Computed values

Rb2KRhH6 [Fm-3m] / hybrid DFT (HSE06) / theoretical VBM–CBM gap 4.45 eV
Ir5Mo [Cmmm] / DFT (r2SCAN) / electronic density of states at the Fermi level N(E_F) 0.66 per eV per atom